Simulation summary

Calculations on AbA-BcB-AbA-BcB-AbA-BcB-stacked 6-layer MoSe₂ (stacking sequence read from the bottom up, capital letters denote anions) with rev-vdW-DF2 (remark: not checked against measurements) yield a distance between neighboring atomic planes at the interface of layers 1 and 2 from the bottom of 3.152 Å, a distance between neighboring atomic planes at the interface of layers 2 and 3 from the bottom of 3.154 Å, a distance between neighboring atomic planes at the interface of layers 3 and 4 from the bottom of 3.155 Å, a distance between neighboring atomic planes at the interface of layers 4 and 5 from the bottom of 3.154 Å and a distance between neighboring atomic planes at the interface of layers 5 and 6 from the bottom of 3.154 Å.

With rev-vdW-DF2//r²SCAN+rVV10, we obtain for the reaction O-[C4H12NSi]* + Ru(acac)3 → O-Ru(acac)2* + [C4H12NSi]acac (Ru(acac)3 = tris(acetylacetonato)ruthenium) at a full inhibitor layer of bis(dimethylamino)dimethylsilane (bound by SiMe2(NMe2)2 + H* → SiC4H12N* + C2H7N; 2.1 per nm²) on amorphous SiO₂ surface with an OH density of 4.1 nm⁻² (cell footprint 1.45 nm²) (remark: not checked against measurements; a higher saddle may lie on the way; crowded by its periodic images; one patch of a glass that a learned potential made; the slab has a lower form) an activation energy from the adsorbed state of 3.90 eV.